{"formula": "methylated amorphous SiO2 (a model of SiOCH), with 2.8 Si-CH3 and 1.4 OH per nm², carrying the product of Mo(CO)6 → Mo(CO)5* + CO", "case": "H2 adsorbed, A = 1.45 nm² per cell", "xc": "transition-state theory on optB88-vdW//r²SCAN+rVV10", "remark": "not checked against measurements; one patch of a glass that a learned potential made; the slab may have a lower form", "Arrhenius activation energy of molecular desorption (250 °C) [eV]": 0.06, "log10 of the rate constant of molecular desorption in s⁻¹ (150 °C)": 11.8, "log10 of the rate constant of molecular desorption in s⁻¹ (250 °C)": 11.9, "log10 of the rate constant of molecular desorption in s⁻¹ (350 °C)": 12.0, "log10 of the rate constant of molecular desorption in s⁻¹ (450 °C)": 12.0}
{"formula": "bare amorphous Al2O3", "case": "tricarbonyl(2,3-dimethylbutadiene)ruthenium adsorbed, 1.11 nm² cell", "xc": "transition-state theory on HSE06-D3(BJ)//r²SCAN+rVV10", "remark": "not checked against measurements; one patch of a glass that a learned potential made", "Arrhenius activation energy of molecular desorption (250 °C) [eV]": 1.14, "log10 of the rate constant of molecular desorption in s⁻¹ (150 °C)": 5.7, "log10 of the rate constant of molecular desorption in s⁻¹ (250 °C)": 8.4, "log10 of the rate constant of molecular desorption in s⁻¹ (350 °C)": 10.1, "log10 of the rate constant of molecular desorption in s⁻¹ (450 °C)": 11.4}
{"formula": "a-HfO₂ with a surface OH coverage of 6.7 per nm²", "case": "HfCl4 adsorbed on a full inhibitor layer of pinacolborane (bound by HBpin + H* → BC6H12O2* + H2; 3.3 per nm²), less one molecule per cell,, A = 1.19 nm² per cell", "xc": "transition-state theory on rev-vdW-DF2//r²SCAN+rVV10", "remark": "not checked against measurements; it binds more strongly between the inhibitors; one patch of a glass that a learned potential made; with estimated vibrations", "Arrhenius activation energy of molecular desorption (250 °C) [eV]": 0.41, "log10 of the rate constant of molecular desorption in s⁻¹ (150 °C)": 11.5, "log10 of the rate constant of molecular desorption in s⁻¹ (250 °C)": 12.5}
{"formula": "bare β-Mo2N(001)", "case": "MoO2Cl2 adsorbed, 1.44 nm² cell", "xc": "transition-state theory on optB88-vdW//r²SCAN+rVV10", "remark": "not checked against measurements; its electronic state is in doubt; r2SCAN+rVV10's magnetism here may be an artefact; the slab has a lower form", "Arrhenius activation energy of molecular desorption (250 °C) [eV]": 5.06, "log10 of the rate constant of molecular desorption in s⁻¹ (150 °C)": -40.9, "log10 of the rate constant of molecular desorption in s⁻¹ (250 °C)": -29.4, "log10 of the rate constant of molecular desorption in s⁻¹ (350 °C)": -21.6, "log10 of the rate constant of molecular desorption in s⁻¹ (450 °C)": -16.0}
{"formula": "bare TiN(100) slab", "case": "MoO2Cl2 adsorbed on a full inhibitor layer of 1,3-diisopropylimidazol-2-ylidene (bound by IiPr → C9H15N2* + ½ H2; 1.7 per nm²), less one molecule per cell,, A = 1.78 nm² per cell", "xc": "transition-state theory on optB88-vdW//r²SCAN+rVV10", "remark": "not checked against measurements; its electronic state is in doubt; with estimated vibrations", "Arrhenius activation energy of molecular desorption (400 °C) [eV]": 4.59, "log10 of the rate constant of molecular desorption in s⁻¹ (250 °C)": -25.1, "log10 of the rate constant of molecular desorption in s⁻¹ (400 °C)": -15.2, "log10 of the rate constant of molecular desorption in s⁻¹ (550 °C)": -9.0}
{"formula": "AlN(0001), with NH2 on three in four of the top Al atoms and NH3 on the rest, carrying the product of Mo(cht)(CO)3 → Mo(cht)(CO)2* + CO", "case": "H2 adsorbed, A = 1.00 nm² per cell", "xc": "transition-state theory on optB88-vdW//r²SCAN+rVV10", "remark": "not checked against measurements; the polar slab has an unscreened field", "Arrhenius activation energy of molecular desorption (250 °C) [eV]": 0.03, "log10 of the rate constant of molecular desorption in s⁻¹ (150 °C)": 11.9, "log10 of the rate constant of molecular desorption in s⁻¹ (250 °C)": 12.0, "log10 of the rate constant of molecular desorption in s⁻¹ (350 °C)": 12.1, "log10 of the rate constant of molecular desorption in s⁻¹ (450 °C)": 12.1}
{"formula": "W(110) (clean surface)", "case": "MoOF4 adsorbed on a full inhibitor layer of aniline (bound by aniline → C6H6N* + ½ H2; 2.7 per nm²), less one molecule per cell,, A = 1.48 nm² per cell", "xc": "transition-state theory on rev-vdW-DF2//r²SCAN+rVV10", "remark": "not checked against measurements; with estimated vibrations", "Arrhenius activation energy of molecular desorption (400 °C) [eV]": 3.79, "log10 of the rate constant of molecular desorption in s⁻¹ (250 °C)": -18.0, "log10 of the rate constant of molecular desorption in s⁻¹ (400 °C)": -9.9, "log10 of the rate constant of molecular desorption in s⁻¹ (550 °C)": -4.7}
{"formula": "Ru(0001) (clean surface)", "case": "bis(ethylcyclopentadienyl)ruthenium adsorbed on a full inhibitor layer of (dimethylamino)dimethyl(octyl)silane (bound by SiMe2(nOct)(NMe2) → SiC12H28N* + ½ H2; 1.9 per nm²), less one molecule per cell,, A = 1.57 nm² per cell", "xc": "transition-state theory on rev-vdW-DF2//r²SCAN+rVV10", "remark": "not checked against measurements; the reference layer relaxed to a lower form; with estimated vibrations", "Arrhenius activation energy of molecular desorption (250 °C) [eV]": 1.05, "log10 of the rate constant of molecular desorption in s⁻¹ (150 °C)": 5.7, "log10 of the rate constant of molecular desorption in s⁻¹ (250 °C)": 8.1, "log10 of the rate constant of molecular desorption in s⁻¹ (350 °C)": 9.7}
{"formula": "wurtzite CoO(0001) with 5.7 bridging OH per nm² (a model of cobalt's native oxide), carrying the product of MoO2Cl2 → MoO2Cl* + Cl*", "case": "H2 adsorbed, A = 1.40 nm² per cell", "xc": "transition-state theory on r²SCAN+rVV10", "remark": "not checked against measurements", "Arrhenius activation energy of molecular desorption (250 °C) [eV]": 0.05, "log10 of the prefactor of molecular desorption in s⁻¹ (250 °C)": 12.8, "log10 of the rate constant of molecular desorption in s⁻¹ (150 °C)": 12.1, "log10 of the rate constant of molecular desorption in s⁻¹ (250 °C)": 12.3, "log10 of the rate constant of molecular desorption in s⁻¹ (350 °C)": 12.3, "log10 of the rate constant of molecular desorption in s⁻¹ (450 °C)": 12.4}
{"formula": "bare Mo(110)", "case": "Mo(CO)6 adsorbed on a full inhibitor layer of diethyl sulfide (bound by Et2S → C2H5S* + C2H5*; 2.6 per nm²), less one molecule per cell,, 1.54 nm² cell", "xc": "transition-state theory on optB88-vdW//r²SCAN+rVV10", "remark": "not checked against measurements; the adsorbed molecule has taken so much charge that it has all but reacted; the inhibitors move aside, over an unknown barrier; the reference layer relaxed to a lower form; with estimated vibrations", "Arrhenius activation energy of molecular desorption (250 °C) [eV]": 3.49, "log10 of the rate constant of molecular desorption in s⁻¹ (150 °C)": -21.1, "log10 of the rate constant of molecular desorption in s⁻¹ (250 °C)": -13.1, "log10 of the rate constant of molecular desorption in s⁻¹ (350 °C)": -7.7}
{"formula": "bare WC(0001), W termination", "case": "HfCl4 adsorbed on a full inhibitor layer of aniline (bound by aniline → C6H6N* + ½ H2; 3.4 per nm²), A = 0.88 nm² per cell", "xc": "transition-state theory on r²SCAN+rVV10", "remark": "not checked against measurements; the layer has a lower form; with estimated vibrations", "Arrhenius activation energy of molecular desorption (250 °C) [eV]": 0.85, "log10 of the prefactor of molecular desorption in s⁻¹ (250 °C)": 17.5, "log10 of the rate constant of molecular desorption in s⁻¹ (150 °C)": 7.4, "log10 of the rate constant of molecular desorption in s⁻¹ (250 °C)": 9.4, "log10 of the rate constant of molecular desorption in s⁻¹ (350 °C)": 10.7}
{"formula": "hydroxylated monoclinic ZrO2(-111), with 4.5 bridging OH per nm²", "case": "HfCl4 adsorbed on a full inhibitor layer of acetic acid (bound by AcOH + OH* → C2H3O2* + H2O; 4.5 per nm²), less one molecule per cell,, 1.33 nm² cell", "xc": "transition-state theory on rev-vdW-DF2//r²SCAN+rVV10", "remark": "not checked against measurements; with estimated vibrations", "Arrhenius activation energy of molecular desorption (250 °C) [eV]": 1.73, "log10 of the rate constant of molecular desorption in s⁻¹ (150 °C)": -3.4, "log10 of the rate constant of molecular desorption in s⁻¹ (250 °C)": 0.6, "log10 of the rate constant of molecular desorption in s⁻¹ (350 °C)": 3.2}
{"formula": "amorphous Si3N4 with 4.3 NH2 and 4.3 NH per nm²", "case": "bis(acetylacetonato)dicarbonylruthenium adsorbed, 2.33 nm² cell", "xc": "transition-state theory on HSE06-D3(BJ)//r²SCAN+rVV10", "remark": "not checked against measurements; one patch of a glass that a learned potential made; the slab has a lower form", "Arrhenius activation energy of molecular desorption (250 °C) [eV]": 1.05, "log10 of the rate constant of molecular desorption in s⁻¹ (150 °C)": 7.1, "log10 of the rate constant of molecular desorption in s⁻¹ (250 °C)": 9.5, "log10 of the rate constant of molecular desorption in s⁻¹ (350 °C)": 11.1, "log10 of the rate constant of molecular desorption in s⁻¹ (450 °C)": 12.2}
{"formula": "hydroxylated rutile SnO₂(110) carrying 4.7 terminal OH per nm² and 4.7 bridging OH per nm²", "case": "bis(ethylcyclopentadienyl)ruthenium adsorbed, A = 1.29 nm² per cell", "xc": "transition-state theory on r²SCAN+rVV10", "remark": "not checked against measurements; an electron probably moves on adsorption; sensitive to the slab's thickness", "Arrhenius activation energy of molecular desorption (250 °C) [eV]": 0.79, "log10 of the prefactor of molecular desorption in s⁻¹ (250 °C)": 17.4, "log10 of the rate constant of molecular desorption in s⁻¹ (150 °C)": 7.9, "log10 of the rate constant of molecular desorption in s⁻¹ (250 °C)": 9.7, "log10 of the rate constant of molecular desorption in s⁻¹ (350 °C)": 10.9, "log10 of the rate constant of molecular desorption in s⁻¹ (450 °C)": 11.8}
{"formula": "amorphous MoO3 with 4.1 OH per nm² (a model of molybdenum's native oxide)", "case": "tetrakis(dimethylamido)hafnium adsorbed on a full inhibitor layer of bis(dimethylamino)dimethylsilane (bound by SiMe2(NMe2)2 + H* → SiC4H12N* + C2H7N; 2.0 per nm²), 1.46 nm² cell", "xc": "transition-state theory on r²SCAN+rVV10", "remark": "not checked against measurements; one patch of a glass that a learned potential made; with estimated vibrations", "Arrhenius activation energy of molecular desorption (250 °C) [eV]": 1.14, "log10 of the prefactor of molecular desorption in s⁻¹ (250 °C)": 20.4, "log10 of the rate constant of molecular desorption in s⁻¹ (150 °C)": 6.8, "log10 of the rate constant of molecular desorption in s⁻¹ (250 °C)": 9.4, "log10 of the rate constant of molecular desorption in s⁻¹ (350 °C)": 11.2}
{"formula": "Rh(111) (clean surface)", "case": "MoO2Cl2 adsorbed on a full inhibitor layer of aniline (bound by aniline → C6H6N* + ½ H2; 3.0 per nm²), A = 0.99 nm² per cell", "xc": "transition-state theory on rev-vdW-DF2//r²SCAN+rVV10", "remark": "not checked against measurements; its electronic state is in doubt; r2SCAN+rVV10's magnetism here may be an artefact; with estimated vibrations", "Arrhenius activation energy of molecular desorption (400 °C) [eV]": 0.74, "log10 of the rate constant of molecular desorption in s⁻¹ (250 °C)": 9.8, "log10 of the rate constant of molecular desorption in s⁻¹ (400 °C)": 11.5, "log10 of the rate constant of molecular desorption in s⁻¹ (550 °C)": 12.5}
{"formula": "Cu(111) (clean surface)", "case": "RuO4 adsorbed on a full inhibitor layer of isopropanol (bound by iPrOH → C3H7O* + ½ H2; 3.4 per nm²), A = 1.48 nm² per cell", "xc": "transition-state theory on r²SCAN+rVV10", "remark": "not checked against measurements; the inhibitors move aside, over an unknown barrier; with estimated vibrations", "Arrhenius activation energy of molecular desorption (250 °C) [eV]": 3.59, "log10 of the prefactor of molecular desorption in s⁻¹ (250 °C)": 17.0, "log10 of the rate constant of molecular desorption in s⁻¹ (150 °C)": -25.8, "log10 of the rate constant of molecular desorption in s⁻¹ (250 °C)": -17.6, "log10 of the rate constant of molecular desorption in s⁻¹ (350 °C)": -12.0}
{"formula": "a-InGaZnO₄ with a surface OH coverage of 6.9 per nm²", "case": "(1-ethyl-1,4-cyclohexadiene)(ethylbenzene)ruthenium adsorbed, A = 1.16 nm² per cell", "xc": "transition-state theory on HSE06-D3(BJ)//r²SCAN+rVV10", "remark": "not checked against measurements; crowded by its periodic images; one patch of a glass that a learned potential made; the slab has a lower form", "Arrhenius activation energy of molecular desorption (250 °C) [eV]": 1.23, "log10 of the rate constant of molecular desorption in s⁻¹ (150 °C)": 3.8, "log10 of the rate constant of molecular desorption in s⁻¹ (250 °C)": 6.6, "log10 of the rate constant of molecular desorption in s⁻¹ (350 °C)": 8.5, "log10 of the rate constant of molecular desorption in s⁻¹ (450 °C)": 9.9}
{"formula": "Co(0001) (clean surface)", "case": "tris(acetylacetonato)ruthenium adsorbed, A = 1.47 nm² per cell", "xc": "transition-state theory on r²SCAN+rVV10", "remark": "crowded by its periodic images; the adsorbed molecule has a nearly broken bond", "Arrhenius activation energy of molecular desorption (250 °C) [eV]": 2.86, "log10 of the prefactor of molecular desorption in s⁻¹ (250 °C)": 22.0, "log10 of the rate constant of molecular desorption in s⁻¹ (150 °C)": -12.1, "log10 of the rate constant of molecular desorption in s⁻¹ (250 °C)": -5.5, "log10 of the rate constant of molecular desorption in s⁻¹ (350 °C)": -1.2, "log10 of the rate constant of molecular desorption in s⁻¹ (450 °C)": 2.0}
{"formula": "OH-passivated 4H-SiC(0001) (one Si–OH bond per topmost Si)", "case": "tetrakis(ethylmethylamido)hafnium adsorbed, A = 1.80 nm² per cell", "xc": "transition-state theory on ωB97M-V//r²SCAN+rVV10", "remark": "not checked against measurements; on the hexagonally stacked one of this polytype's two terraces", "Arrhenius activation energy of molecular desorption (250 °C) [eV]": 0.79, "log10 of the rate constant of molecular desorption in s⁻¹ (150 °C)": 10.3, "log10 of the rate constant of molecular desorption in s⁻¹ (250 °C)": 12.1}